Ba2Pd (space group I41/amd), wavelength: 633, thickness: 10
functional: PBEsol, for the best-conducting or the mean polarisation
remark: above a zero of ε1 at 0.65 eV that is too damped to count
lowest plasmon energy for the electric field along the most conductive direction or averaged over directions: 6.24 eV

Na3AuB3H3 (space group Im-3)
functional: r²SCAN, for the best-conducting or the mean polarisation
remark: above a zero of ε1 at 0.34 eV that is too damped to count
lowest plasmon energy for the electric field along the most conductive direction or averaged over directions: 2.37 eV

ScTi13N16 (space group P4/mmm)
functional: r²SCAN, for the best-conducting or the mean polarisation
lowest plasmon energy for the electric field along the most conductive direction or averaged over directions: 1.57 eV

LiCoGa2 (space group Fm-3m)
functional: r²SCAN+rVV10, for the best-conducting or the mean polarisation
remark: above a zero of ε1 at 1.93 eV that is too damped to count
lowest plasmon energy for the electric field along the most conductive direction or averaged over directions: 14.92 eV